| Compound | Case | Theory | Remark | Result |
|---|---|---|---|---|
| amorphous In-Ga-Zn oxide (In:Ga:Zn = 2:1:1) | O atom (neighbours Ga at 1.83 Å (which has 4 O), Zn at 1.92 Å (3 O), Zn at 1.97 Å (3 O); 3.11 Å from the defect) at an O vacancy (charge +1; the missing O was bonded to 3 In and 1 Zn; nearest metals Zn at 1.9 Å, In at 2.0 Å, In at 2.4 Å, In at 2.7 Å and Zn at 3.5 Å) | LAK on r2SCAN geometries | a learned potential made the glass; this form is never the stable one in HSE06 | s-like net spin within the atom's PAW radius 0.005 electrons; p spin population ρp inside the atom's PAW sphere 0.048 electrons |
| single H2 molecule in an interstitial position in amorphous In2O3 | Fermi energy at the conduction band edge, relative to gaseous H2 | DD-PBE0 | a learned potential made the glass; not checked against measurements | standard deviation of the formation energy of intact H2 over void-adjacent sites in charge state 0 0.06 eV |